When the (100) surface of YFeGe (I4/mmm) (8.0 Å film) is calculated with r2SCAN (remark: doubtful: it includes the strain energy of another functional's geometry), the surface energy is 1.47 J/m². When trigonal BaLa2Co(11-20) (P-3m1) (10.1-Å-thick slab) is calculated with r2SCAN, the surface energy is 0.69 J/m². When trigonal KRhTe2 (P-3m1) is calculated with LDA, the hole mass (harmonic mean over directions) is 0.599 m_e. When the (100) surface of Nb2IrSi2 (P4/mbm) (9.2 Å film) is calculated with PBEsol, the density of states within about 0.2 eV of the Fermi level is 0.667 states/eV per atom.